Computed values

* La₂Ir₄ZnGe₃ (P4̄m2, tetragonal): DFT-r2SCAN theoretical electronic band gap 0.00 eV
* PtTe (P4₂/mmc, tetragonal): DFT-HSE06 theoretical electronic band gap 0.08 eV; vs measured: PtTe (orthorhombic): band gap = 0 eV (a metal, no gap)
* RbAgThTe3 (Cmcm): DFT-HSE06 theoretical electronic band gap 1.83 eV
* TeSe (Fm-3m): DFT-HSE06 theoretical electronic band gap 0.00 eV; vs measured: Se0.5Te0.5 (alloy, P3121): optical gap = 0.75 eV (approximate, nominal composition, optical absorption)